Computed values

DFT-PBEsol run on Ga5Cu3Ru (I-4m2, tetragonal), on the lattice of RuCu3Al5 finished: calculated band gap Eg = 0.0 eV
DFT (r2SCAN) run on Al7PAs6 (R3m) finished: calculated band gap Eg = 1.7 eV